DFT results

Within derived from r2SCAN and from harmonic phonons (PBEsol), NaGaO$_2$ in R$\bar{3}$m is found to have a harmonic heat capacity per volume at 298 K by PBEsol of 3.26 MJ/(m³·K).
Within r²SCAN, GdOs$_4$Sb$_{12}$ in Im$\bar{3}$ is found to have a formation energy of -0.2 eV/atom.
Within r2SCAN+rVV10, ThAl in Cmcm is found to have a highest plasma frequency of 4.70 eV and a ratio of the highest to the middle plasma frequency of 1.5.
Within the Bethe-Salpeter equation (on r2SCAN's bands), NH$_4$CuCl$_2$ in I$\bar{4}$ is found to have a binding energy of the lowest singlet exciton by the Bethe-Salpeter equation of 0.614 eV, a height of the first bright exciton above the lowest singlet of 0.000 meV, a total oscillator strength of the first bright exciton of 0.59 per nm³ and a height of the lowest singlet exciton above the lowest triplet of 167.4 meV.
Within PBEsol, at 300 K with vibrations, SrAg4Cd2 in I4/mmm is found to have a volume at 300 K with vibrations by PBEsol of 20.97 Å³ per atom.
K4CuO2I in Cmmm was studied in r²SCAN, where its theoretical least direct gap equals 0.83 eV.
Sc$_2$NbSn$_2$B$_4$ in P$\bar{6}$m2 was studied in a learned potential, quasi-harmonic to first order, on a structure that the potential relaxed and DFT didn't, where its mean linear thermal expansion at 300 K by a learned potential equals 8.3 10⁻⁶/K, its mean linear thermal expansion from 300 to 1000 K by a learned potential equals 9.6 10⁻⁶/K, its mean Grüneisen parameter at 300 K by a learned potential equals 1.46, its thermal pressure coefficient at 300 K by a learned potential equals 3.27 MPa/K, its thermal expansion along a at 300 K by a learned potential equals 6.7 10⁻⁶/K and its thermal expansion along b at 300 K by a learned potential equals 6.7 10⁻⁶/K.
InSn2Br4Cl in I4/mcm was studied in r²SCAN, where its electron mass in the lightest direction equals 0.56 mₑ, its electron mass in the heaviest direction equals 3.57 mₑ, its density-of-states mass of the electrons equals 2.62 mₑ, its electrons' distance to the next band at their edge equals 0.50 eV, its electrons' least distance to the next band, among the states near their edge equals 0.00 eV and its hole mass in the lightest direction equals 1.05 mₑ.
Within r2SCAN, of the electrons alone, at long wavelengths, TlPt$_2$S$_3$ in P$\bar{3}$m1 is found to have a refractive index of 3.500 and a birefringence of 0.389.
Al$_2$O$_3$ in Pna2$_1$ was studied in PBEsol, where its density equals 3.74 g/cm³. In experiments on it, the density is 3.72 g/cm³ (κ).
Within r²SCAN, nickeline (NiAs) in P6$_3$/mmc is found to have a magnetic moment of 0.0 μB/atom.
ThHf(CN2)N2 in Cmcm was studied in r²SCAN (remark: without LO-TO splitting), where its highest zone-center phonon equals 2047 cm-1.
Within r²SCAN, KPt2S3 in R-3m is found to have an electronic permittivity of 7.55, a lowest optical vibration of 50 cm⁻¹, a highest vibration at Γ, with the longitudinal shift of 353 cm⁻¹ and a frequency of K in step with its own copies of 98 cm⁻¹.
Sr2BiScO6 in R-3 was studied in HSE06, where its theoretical band gap equals 3.8 eV.
MoMnRh2 in P4/mmm was studied in r2SCAN, from the Fermi surface, where its mean plasma frequency equals 5.65 eV.
BaCO$_3$ in R3m was studied in optB86b-vdW, where its density equals 4.50 g/cm³ and its energy above competing phases equals 19 meV/atom. As measured, BaCO3 (Pnma) has a density of 4.3 g/cm³ (synthetic).
CsSb3Te2 in P-3m1 was studied in r2SCAN+rVV10 with independent particles and HSE06's gap, where absorption reaches 1 per μm, where its photon energy at which absorption reaches 1 per μm equals 0.57 eV.
SrCN$_2$ in I4/mcm was studied in r²SCAN, where its magnetic moment equals 0.0 μB/atom.
Within r²SCAN, MgV$_2$CN$_2$ in P$\bar{3}$m1 is found to have a bulk modulus of 262 GPa.
SrLaBr$_5$ in P6$_3$/m was studied in r²SCAN, where its magnetic moment equals 0.0 μB/atom.
Zn3WN4 in I-42m (temperature: 300) was studied in r²SCAN, where its lattice thermal conductivity in its best direction at 300 K by the Boltzmann equation in r2SCAN equals 43.14 W/(m K), its mean lattice thermal conductivity with one isotope of each element at 300 K by the Boltzmann equation in r2SCAN equals 47.82 W/(m K), its share of the heat-carrying phonons' scattering that is by four-phonon collisions at 300 K by the Boltzmann equation in r2SCAN equals 9 % and its free path beyond which half of the heat is carried at 300 K by the Boltzmann equation in r2SCAN equals 173.6 nm.
BaAuPb$_3$ in C2/m was studied in r²SCAN, where its density equals 9.88 g/cm³, its cohesive energy equals 3.22 eV/atom and its states at Fermi level equals 0.415 per eV per atom.
Within r2SCAN with independent particles and G0W0's gap, where absorption reaches 1 per μm, hexagonal La$_2$O$_2$S in P$\bar{3}$m1 (remark: by direct transitions alone, 0.89 eV above the indirect gap) is found to have a photon energy at which absorption reaches 1 per μm of 5.59 eV.
Within r2SCAN, from the Fermi surface, MnFe$_2$As in P4/mmm is found to have a mean plasma frequency of 5.36 eV.